Computed values

B2 nickel monoaluminide, +1.5% biaxial strain in the (001) plane
functional: DFT-PBE
DOS near EF (about ±0.2 eV): 0.424 states/eV per atom
mean Fermi velocity ⟨vF⟩: 7.202 10⁵ m/s

orthorhombic hafnium titanium niobium nitride Hf2TiNbN4 (Cmmm), +1% biaxial strain in the (001) plane
functional: DFT-PBE
DOS near EF (about ±0.2 eV): 0.408 states/eV per atom

trigonal TiSTe (P-3m1)
functional: DFT (LDA)
DOS near EF (about ±0.2 eV): 0.622 states/eV per atom

hexagonal hafnium ditelluride (P6_3mc)
functional: r2SCAN+rVV10
DOS near EF (about ±0.2 eV): 0.147 states/eV per atom
Hill shear modulus: 17.06 GPa
polycrystalline Young's modulus (Hill): 42.07 GPa
single-crystal elastic constant C11: 79.45 GPa
single-crystal elastic constant C12: 15.85 GPa
single-crystal elastic constant C13: 8.85 GPa

tetragonal FeCoPd intermetallic (I4mm)
functional: DFT-PBE
DOS near EF (about ±0.2 eV): 0.821 states/eV per atom
mean Fermi velocity ⟨vF⟩: 3.001 10⁵ m/s
near-EF spin polarization: -66.81 %
largest single-site spin moment (m_max): 2.879 Bohr magnetons

orthorhombic ordered Ta0.5Nb0.5N (Pmmn)
functional: r2SCAN+rVV10
DOS near EF (about ±0.2 eV): 0.400 states/eV per atom

orthorhombic NbMoRuCo intermetallic (Pmmm), +0.5% biaxial strain in the (100) plane
functional: DFT-r2SCAN
DOS near EF (about ±0.2 eV): 0.991 states/eV per atom
mean Fermi velocity ⟨vF⟩: 4.733 10⁵ m/s

trigonal WNbSe3Te (P3m1)
functional: rev-vdW-DF2
DOS near EF (about ±0.2 eV): 0.514 states/eV per atom